Calculated properties

| Formula | Space group | Method | Spin Hall conductivity in HSE06 [ħ/e S/cm] | Spin Hall conductivity in HSE06 with the spin along its own flow [ħ/e S/cm] |
|---|---|---|---|---|
| rhombohedral CdSbAs | #160 | HSE06, intrinsic part, bands filled at 300 K | 369 | 314 |
| HfGe | Pnma | HSE06, intrinsic part, bands filled at 300 K | -1327 | 192 |
| cubic tantalum monocarbide | - | HSE06, intrinsic part, bands filled at 300 K | -246 | 0 |